First-principles data

When GeMoO4 in I41md is calculated with a test of r2SCAN+U's magnetic order (no splitting calculated) (remark: not an altermagnet), the mean altermagnetic splitting in HSE06 is 0.000 eV.

We ran DFT (r2SCAN) on Li3WO4(OH) in P63mc and found that its energy of formation is -2.2 eV/atom.

When Si3O5NH in Fmm2 is calculated with r2SCAN+rVV10, the theoretical band gap is 5.5 eV.

When the (01-15) surface of CuAuGa2Al2 in R-3m is calculated with DFT (r2SCAN), the surface energy is 1.1 J/m2.

When LaBiO2 in R-3m is calculated with r2SCAN+rVV10, the density is 7.80 g/cm³, the energy above competing phases is 54 meV/atom, the cohesive energy is 5.70 eV/atom and the states at Fermi level is 0.05 per eV per atom.

When Ba5TeS4 in P63/mmc is calculated with r2SCAN+rVV10, the net moment is 0.0 μB/atom.

We ran DFT (r2SCAN) on Ta4N in C2/c and found that its density is 15.80 g/cm³, its energy above competing phases is 38 meV/atom, its cohesive energy is 7.91 eV/atom and its states at Fermi level is 0.45 per eV per atom.

We ran DFT (r2SCAN) on BaCu3PSe5 in P1 and found that its energy of formation is -0.6 eV/atom.

We ran r2SCAN+rVV10 on PAt3O4 in Fdd2 and found that its theoretical least direct gap is 2.04 eV.

We ran DFT (r2SCAN) on W2CrCu3 in Pma2 and found that its density is 12.57 g/cm³, its energy above competing phases is 90 meV/atom, its cohesive energy is 5.09 eV/atom and its states at Fermi level is 0.30 per eV per atom.

When GdSc3O6 in R-3m is calculated with DFT (r2SCAN), the density is 5.23 g/cm³, the energy above competing phases is 239 meV/atom and the cohesive energy is 6.90 eV/atom.

When Cu3In3Ga2P2S6 in Cm is calculated with hybrid DFT (HSE06), the theoretical least direct gap is 1.63 eV.